| crystal | space group | case | theory | remark | result |
|---|---|---|---|---|---|
| alpha-Al2O3 | R-3c | P on Al's site, net spin 1 μB at charge -3 and 0 μB at charge -4 | DD-r2SCAN | one charge is never the lowest (negative U); an unsure charge correction; such values missed their lab check | relaxation energy (charge -3, from the geometry of charge -4) 1.89 eV; Huang Rhys factor (charge -3, from the geometry of charge -4) 45; effective phonon energy (charge -3, along the -3/-4 configuration coordinate) 36 meV; relaxation energy (charge -4, from the geometry of charge -3) 2.13 eV; Huang Rhys factor (charge -4, from the geometry of charge -3) 46; effective phonon energy (charge -4, along the -3/-4 configuration coordinate) 41 meV |
| a-SiO₂/a-InGaZnO₄ interface with a nearby oxygen vacancy | - | 5.5 Å into the amorphous SiO2 from interface 1, total charge 0, reaction: Si-Si + H2 → Si-H + H-Si | HISS | one path at one site in one model; may include a change elsewhere in the stack; not checked against measurements | forward barrier 2.43 eV; reverse barrier 2.93 eV; reaction energy (final less initial state) -0.49 eV |
| surface reaction CH₂CHCH₂O_ads → CH₂CHCH₂_ads + O_ads on single-crystal Co(0001) | - | - | harmonic transition-state theory on optB88-vdW//rev-vdW-DF2 | the same calculation in rev-vdW-DF2 missed its lab check on barriers | log10 of the forward rate constant in s⁻¹ (200 °C) 8.9; log10 of the forward rate constant in s⁻¹ (300 °C) 9.6; log10 of the forward rate constant in s⁻¹ (400 °C) 10.2; log10 of the backward rate constant in s⁻¹ (300 °C, per site at unit coverages) 2.3 |
| Rh/Rh(111), single adatom at an A-type step with alternating Rh and Sn edge atoms | - | - | transition-state theory on PBEsol | the same calculation in r2SCAN+rVV10 missed its lab check on barriers; the added element's arrangement is assumed | rate per path of descending the step by a hop (25 °C) 2.8e-05 s⁻¹; rate per path of descending the step by a hop (100 °C) 0.071 s⁻¹; rate per path of descending the step by a hop (250 °C) 540 s⁻¹; rate per path of descending the step by a hop (400 °C) 76000 s⁻¹ |